r2SCAN run on Nb₆RhGa (Pm3̄, No. 200) finished: partial DOS of Nb 4d states at EF per eV and Nb atom = 1.17, partial DOS of Rh 4d states at EF per eV and Rh atom = 0.62, partial DOS of Ga 4s states at EF per eV and Ga atom = 0.044, partial DOS of Ga 4p states at EF per eV and Ga atom = 0.20
r2SCAN run on Nb₂CrB₂ (P4/mbm, No. 127) finished: partial DOS of Nb 4d states at EF per eV and Nb atom = 0.22, partial DOS of Cr 3d states at EF per eV and Cr atom = 0.69, partial DOS of B 2p states at EF per eV and B atom = 0.078
r2SCAN run on Y6C2Te3S (C2/m) finished: partial DOS of Y 4d states at EF per eV and Y atom = 0.57, partial DOS of C 2p states at EF per eV and C atom = 0.083, partial DOS of Te 5s states at EF per eV and Te atom = 0.005, partial DOS of Te 5p states at EF per eV and Te atom = 0.079, partial DOS of S 3p states at EF per eV and S atom = 0.033
r2SCAN run on Ag₃NiSb₃S₈ (R3̄m, No. 166) finished: partial DOS of Ag 4d states at EF per eV and Ag atom = 0.11, partial DOS of Ni 3d states at EF per eV and Ni atom = 0.12, partial DOS of Sb 5s states at EF per eV and Sb atom = 0.21, partial DOS of Sb 5p states at EF per eV and Sb atom = 0.060, partial DOS of S 3p states at EF per eV and S atom = 0.29
r2SCAN run on ScNiPtZn (I4̄m2, No. 119) finished: partial DOS of Sc 3d states at EF per eV and Sc atom = 0.51, partial DOS of Ni 3d states at EF per eV and Ni atom = 0.23, partial DOS of Pt 5d states at EF per eV and Pt atom = 0.096, partial DOS of Zn 3d states at EF per eV and Zn atom = 0.009
r2SCAN run on Hf₂Zr₂C₃ (C2/m, No. 12) finished: partial DOS of Hf 5d states at EF per eV and Hf atom = 0.44, partial DOS of Zr 4d states at EF per eV and Zr atom = 0.43, partial DOS of C 2p states at EF per eV and C atom = 0.092
r2SCAN run on Fe₃Co (P4/nmm, No. 129) finished: partial DOS of Fe 3d states at EF per eV and Fe atom = 0.41, partial DOS of Co 3d states at EF per eV and Co atom = 0.26
r2SCAN run on AgIn2S4 (Fd-3m) finished: partial DOS of Ag 4d states at EF per eV and Ag atom = 1.12, partial DOS of In 5s states at EF per eV and In atom = 0.013, partial DOS of In 5p states at EF per eV and In atom = 0.027, partial DOS of S 3p states at EF per eV and S atom = 1.39
r2SCAN run on Ba₃Mg₉Zn₂ (Immm, No. 71) finished: partial DOS of Ba 5d states at EF per eV and Ba atom = 1.22, partial DOS of Zn 3d states at EF per eV and Zn atom = 0.004
r2SCAN run on NaBi₆O₄(AsO₄)₄ (P1̄, No. 2) finished: partial DOS of Bi 6s states at EF per eV and Bi atom = 0.25, partial DOS of Bi 6p states at EF per eV and Bi atom = 0.092, partial DOS of As 4s states at EF per eV and As atom = 0.001, partial DOS of As 4p states at EF per eV and As atom = 0.012, partial DOS of O 2p states at EF per eV and O atom = 0.37
r2SCAN run on V6MoAl (Amm2) finished: partial DOS of V 3d states at EF per eV and V atom = 1.22, partial DOS of Mo 4d states at EF per eV and Mo atom = 0.51, partial DOS of Al 3p states at EF per eV and Al atom = 0.31
r2SCAN run on MgIn₂Sn₃ (Cmmm, No. 65) finished: partial DOS of In 5s states at EF per eV and In atom = 0.098, partial DOS of In 5p states at EF per eV and In atom = 0.30, partial DOS of Sn 5s states at EF per eV and Sn atom = 0.066, partial DOS of Sn 5p states at EF per eV and Sn atom = 0.48
r2SCAN run on V₂WRu (P4/mmm, No. 123) finished: partial DOS of V 3d states at EF per eV and V atom = 0.52, partial DOS of W 5d states at EF per eV and W atom = 0.30, partial DOS of Ru 4d states at EF per eV and Ru atom = 0.30
r2SCAN run on Zr₆CoGa₂ (P6̄2m, No. 189) finished: partial DOS of Zr 4d states at EF per eV and Zr atom = 1.05, partial DOS of Co 3d states at EF per eV and Co atom = 0.56, partial DOS of Ga 4s states at EF per eV and Ga atom = 0.023, partial DOS of Ga 4p states at EF per eV and Ga atom = 0.31
r2SCAN run on Y₃Cu (Cmcm, No. 63) finished: partial DOS of Y 4d states at EF per eV and Y atom = 0.87, partial DOS of Cu 3d states at EF per eV and Cu atom = 0.081
r²SCAN+rVV10 run on NaCl-type PrBi finished: partial DOS of Pr 5d states at EF per eV and Pr atom = 0.13, partial DOS of Bi 6s states at EF per eV and Bi atom = 0.00, partial DOS of Bi 6p states at EF per eV and Bi atom = 0.097
r2SCAN run on SrNi₅As₃ (Cmcm, No. 63) finished: partial DOS of Sr 4d states at EF per eV and Sr atom = 0.26, partial DOS of Ni 3d states at EF per eV and Ni atom = 0.60, partial DOS of As 4s states at EF per eV and As atom = 0.028, partial DOS of As 4p states at EF per eV and As atom = 0.34
r²SCAN+rVV10 run on CaSb3 (P-1) finished: partial DOS of Ca 3d states at EF per eV and Ca atom = 0.024, partial DOS of Sb 5s states at EF per eV and Sb atom = 0.002, partial DOS of Sb 5p states at EF per eV and Sb atom = 0.048
r2SCAN run on Ta₇Mo (C2/m, No. 12) finished: partial DOS of Ta 5d states at EF per eV and Ta atom = 0.90, partial DOS of Mo 4d states at EF per eV and Mo atom = 0.56
r²SCAN+U run on KFeTc₂O₈ (C2/m, No. 12) finished: partial DOS of Fe 3d states at EF per eV and Fe atom = 0.26, partial DOS of Tc 4d states at EF per eV and Tc atom = 0.83, partial DOS of O 2p states at EF per eV and O atom = 0.18
r2SCAN run on TbCo₄B (P6/mmm, No. 191) finished: partial DOS of Tb 5d states at EF per eV and Tb atom = 0.29, partial DOS of Co 3d states at EF per eV and Co atom = 0.60, partial DOS of B 2p states at EF per eV and B atom = 0.23
r²SCAN+rVV10 run on GdYPBr₂ (P3m1, No. 156) finished: partial DOS of Gd 5d states at EF per eV and Gd atom = 0.51, partial DOS of Gd 4f states at EF per eV and Gd atom = 0.065, partial DOS of Y 4d states at EF per eV and Y atom = 0.47, partial DOS of P 3p states at EF per eV and P atom = 0.047, partial DOS of Br 4p states at EF per eV and Br atom = 0.038
r2SCAN run on Ca2Cu2Zn15 (R-3m) finished: partial DOS of Ca 3d states at EF per eV and Ca atom = 0.65, partial DOS of Cu 3d states at EF per eV and Cu atom = 0.081, partial DOS of Zn 3d states at EF per eV and Zn atom = 0.008
r2SCAN run on Rh₄Ir (I4/m, No. 87) finished: partial DOS of Rh 4d states at EF per eV and Rh atom = 1.19, partial DOS of Ir 5d states at EF per eV and Ir atom = 0.93